1. Ag4 Ba1 Zn1 (P6̄m2): MACE-MPA-0 (machine-learned potential) bulk modulus B0 48 GPa
2. La3 Mg1 Y2 (P4/mmm): PBEsol bulk modulus B0 34 GPa
3. Mg2Hg4S2TeSe3 (P1): r2SCAN bulk modulus B0 50 GPa
4. Cd1 Hg4 S1 Te4 (Imm2): PET-OMat-S (machine-learned potential) bulk modulus B0 36 GPa